Computed values

In at the bcc Mo Σ13 (510)[001] symmetric tilt boundary, Mo substitutional site, 3.0 Å off the boundary plane, 1 solute/0.76 nm² by r²SCAN (remark: this method missed its lab check) → energy change on moving the solute from a substitutional site in bulk Mo to the segregation site 0.08 eV